First-principles data

| crystal | space group | theory | formation energy from the elements [eV/atom] | experiment |
|---|---|---|---|---|
| Cu2Sb-type Mn2Sb | - | r2SCAN meta-GGA | -0.17 | formation enthalpy -7.8 kcal/mol, or -0.113 eV/atom (298 K) |
| Cr2Ag5F12 | No. 12 | r2SCAN meta-GGA | -1.99 | - |
| Ti3Sr2O8 | No. 12 | HSEsol | -3.33 | - |
| rock-salt LiCl | No. 225 | r2SCAN meta-GGA | -2.07 | formation enthalpy -408.8 kJ/mol (cubic, 298 K) |
| Ga4RhLa | No. 63 | r²SCAN+rVV10 | -0.70 | - |
| BaGa2SiS6 | P1 | r²SCAN+rVV10 | -1.24 | - |
| VCrO4-III | - | r²SCAN+U | -2.37 | - |
| HfGeSe | No. 129 | r2SCAN meta-GGA | -1.05 | - |